Computed values

We ran MACE-MPA-0 (machine-learned potential) on Pd2In3 (P-3m1) (-2.4% uniaxial strain along [0001]) (remark: without LO-TO splitting) and found that its highest zone-center phonon is 194 cm⁻¹. We ran rev-vdW-DF2 on ordered Ru2Ge0.5Si0.5 (P4/mmm) and found that its volume is 15.2 Å³ per atom.